First-principles data

With DFT (PBEsol), we obtain for Mg3Al2Si3N8 [Pm] an average volume per atom of 10.6 Å^3/atom. With PET-OMat-S (machine-learned potential), we obtain for Cs2InBiBr6 [Fm-3m] an average volume per atom of 43.2 Å^3/atom. With SevenNet-l3i5+D3(BJ) (machine-learned potential), we obtain for InGaS3 [R32] an average volume per atom of 20.3 Å^3/atom. Calculations on Hf3Si3N8 [C2] with DFT (PBEsol) yield an average volume per atom of 11.5 Å^3/atom.